TASK run on Si vacancy with added 2 H near the interface of SiO2 on the polar faces of 4H-SiC, 4H-SiC(0001) Si-face/SiO₂, interface no. 1, 3.2 Å on the semiconductor side (remark: one site in one model; shallow levels aren't counted; a broken-symmetry spin state) finished: equilibrium charge state for E_F = E_VBM of 4H-SiC = 0.00 e, stable charge state for E_F at the 4H-SiC conduction band minimum = -2 e